Calculated properties

DFT-r2SCAN run on trigonal O6ScTa2 in P321, (10-10) face finished: surface energy = 1.16 J/m²